Compound & Space group & Theory & Refractive index n (HSE06) & Optical birefringence from the HSE06 hybrid functional \\
\hline
wolframite-type scandium niobate & No. 13 & HSE06, on the structure from r²SCAN+rVV10, of the electrons alone, at long wavelengths & 2.145 & 0.112 \\
orthorhombic beryllium metaphosphate & No. 20 & HSE06, on the structure from r²SCAN+rVV10, of the electrons alone, at long wavelengths & 1.472 & 0.016 \\